Calculated properties

formula  symmetry  case  method  remark  result
Fe5Ir  Cmmm  -  SevenNet-l3i5 (machine-learned potential)  -  heat of formation -0.1 eV/atom
triclinic Cu4Mo3WO14  P1, #1  -  r²SCAN+rVV10  doubtful: it includes the strain energy of another functional's geometry  excess enthalpy over a mechanical mixture of P-1 Cu2Mo2O7 and P-1 Cu2W2O7 -1.875 meV per atom
cubic CrMnCoSi  F-43m, #216  (110)-oriented surface, 7.9 Å thick  DFT (PBEsol)  doubtful  mean NN distance 2.387 Å; geometric slab thickness excluding atomic radii 6.092 Å; shortest interatomic distance 2.344 Å
tetragonal Fe2Co  I4/mmm, #139  (110)-oriented surface, 4.0 Å thick  EAM (force field)  -  γ_surf 1.7 J/m^2